DFT results

Compound  Symmetry  Theory  Remark  Formation energy [eV/atom]
Sc₂TeSe  R3m  r2SCAN+SOC  doubtful: it includes the strain energy of another functional's geometry  -1.58
Ag₂Sr₂TeSBr₂  Imma  DFT-PBEsol  -  -1.24